Calculated properties

Compound; Space group; Case; Method; Remark; Magnetic moment [μB/atom]
orthorhombic Hf4Mn; Ibam, #72; +1% biaxial strain in the (001) plane; AM05; doubtful: the smearing may have much effect on the result; 0.08